{"compound": "InAl2Sb3", "space_group": "Imm2", "method": "r2SCAN+D3(BJ)", "remark": "doubtful: it includes the strain energy of another functional's geometry", "formation energy from the elements [eV/atom]": -0.2}
{"compound": "tetragonal CrB", "system": "under 10 GPa", "method": "vdW-DF-cx", "density of electronic states g(E) within roughly 0.2 eV on either side of the Fermi level [states/eV per atom]": 0.492}